Simulation summary

Experimentally, LiTaO3 (R3c) has a shear modulus of 92.02 GPa (trigonal, 298 K, Hill average of measured adiabatic single-crystal elastic constants) and a Young's modulus of 200 GPa (approximate value). When ferroelectric lithium tantalate in R3c is calculated with r²SCAN, the shear elastic modulus is 93 GPa and the modulus of elasticity in tension is 226 GPa.

We ran r²SCAN on CF-type monocalcium aluminate and found that its shear elastic modulus is 137 GPa and its modulus of elasticity in tension is 337 GPa.